Calculated properties

With DFT-r2SCAN, we obtain for sodium deposited on In2AsP (001) an interfacial energy σ of -0.69 J/m^2. With DFT-r2SCAN, we obtain for CuAl deposited on aluminum nitride (0001) an interfacial energy σ of 1.96 J/m^2. With DFT-r2SCAN, we obtain for LaIr2 deposited on β-Ga2O3 (100) an interfacial energy σ of -1.41 J/m^2. With DFT-r2SCAN, we obtain for CuTe on AlN(0001) an interfacial energy σ of 1.85 J/m^2. With DFT-r2SCAN, we obtain for VIr deposited on germanium (110) an interfacial energy σ of 0.80 J/m^2. With DFT-r2SCAN, we obtain for Ca2In deposited on zinc oxide (000-1) an interfacial energy σ of -4.00 J/m^2. Calculations on Pd2As deposited on silicon (110) with DFT-r2SCAN yield an interfacial energy σ of -0.20 J/m^2. Calculations on ZrAl3 on Ge(110) with DFT-r2SCAN yield an interfacial energy σ of 0.95 J/m^2. Calculations on CoGa on AlN(000-1) with DFT-r2SCAN yield an interfacial energy σ of 1.54 J/m^2. With DFT-r2SCAN, we obtain for Pd2Ga deposited on silicon (110) an interfacial energy σ of 0.25 J/m^2. With DFT-r2SCAN, we obtain for Au2Ga on BeTe(001) an interfacial energy σ of 0.49 J/m^2. Calculations on calcium digermanide deposited on zinc oxide (000-1) with DFT-r2SCAN yield an interfacial energy σ of -3.03 J/m^2. Calculations on Pt2Ga3 deposited on 4H-SiC (0001) with DFT-r2SCAN yield an interfacial energy σ of 1.39 J/m^2. With DFT-r2SCAN, we obtain for Ti3Au on c-BN(110) an interfacial energy σ of 2.80 J/m^2. Calculations on Sc3Si5 on InP(001) with DFT-r2SCAN yield an interfacial energy σ of 0.13 J/m^2. Calculations on PtSb deposited on 6H-SiC (0001) with DFT-r2SCAN yield an interfacial energy σ of 0.89 J/m^2.